PET-OMAD-S (machine-learned potential) run on PtPd₅Si₃ in Amm2, orthorhombic, neutral antisite palladium on the silicon sublattice (next to 8 Pd and 1 Pt), 36-atom cell, from the pure elements finished: formation energy = 2.5 eV
DFT-PBE run on ordered Al₀.₂₅Ga₀.₇₅As in Pm-3m, cubic finished: volume = 19 Å³ per atom
DFT (r2SCAN) run on FeNiB₂ in Pmn2₁, orthorhombic, (100) slab, 9.2 Å film (remark: doubtful) finished: work function = 5.1 eV
DFT-PBEsol run on MnSe2 in Pa-3, neutral H interstitial, 24-atom cell, Se-rich (remark: not the ground state) finished: formation energy = 0.3 eV
MEAM (force field) run on L12 Fe₃Pd, (111) slab, 6.5 Å film finished: surface energy = 2.0 J/m²
DFT-PBEsol run on rock salt lanthanum monoselenide, (001) slab, 12.2 Å film (remark: doubtful: it includes the strain energy of another functional's geometry) finished: surface energy = 0.6 J/m²
DFT-PBEsol run on In₃P₂As in P3m1, trigonal finished: volume = 26 Å³ per atom
PET-MAD-S 1.6 (machine-learned potential) run on AlIn₅N₂As₃Sb in P1, triclinic finished: volume = 23 Å³ per atom